{"compound": "Al4 As3 P1", "space_group": "P4̄3m", "method": "PET-OMAD-S (machine-learned potential)", "shear modulus (Hill average) [GPa]": 37.26, "Young's modulus (Hill average) [GPa]": 95.10, "highest zone-centre vibration of the computed cell [cm⁻¹]": 390.9, "energy of mixing from AlAs and AlP in the F-43m structure [meV/atom]": 3.763, "Poisson's ratio (Hill average)": 0.276, "Vickers hardness (empirical estimate) [GPa]": 5.626}
{"compound": "Tc", "space_group": "Fm3̄m", "method": "PBEsol", "remark": "doubtful: the k-mesh, or the interpolation on it, may be too coarse", "shear modulus (Hill average) [GPa]": 148.1, "Young's modulus (Hill average) [GPa]": 385.8, "elastic constant C44 [GPa]": 179.3, "measured": "Tc (hcp, P63/mmc): shear modulus 123 GPa (polycrystal, 298 K), Young's modulus 322 GPa (polycrystal, 298 K)"}
{"compound": "cubic InN", "method": "PBEsol", "shear modulus (Hill average) [GPa]": 52.84, "Young's modulus (Hill average) [GPa]": 140.2, "elastic constant C11 [GPa]": 172.4, "elastic constant C12 [GPa]": 116.3, "elastic constant C44 [GPa]": 80.63, "highest zone-centre vibration of the computed cell [cm⁻¹]": 560.6}
{"compound": "RbK3I4", "space_group": "Pm-3m", "method": "PET-OMAD-S (machine-learned potential)", "shear modulus (Hill average) [GPa]": 5.17, "Young's modulus (Hill average) [GPa]": 13.39, "highest zone-centre vibration of the computed cell [cm⁻¹]": 91.37, "energy of mixing from KI and RbI in the Fm-3m structure [meV/atom]": 4.470, "Poisson's ratio (Hill average)": 0.296, "longitudinal speed of sound in a polycrystal [km/s]": 2.320}